First-principles data

Task: estimate the r²SCAN result for a (010)-oriented surface of Ca₂NiRhSn₄ (space group Amm2, orthorhombic) (outermost layer Ca₂NiRhSn₄, subsurface Ca₂NiRhSn₄).
Answer: WF 3.99 eV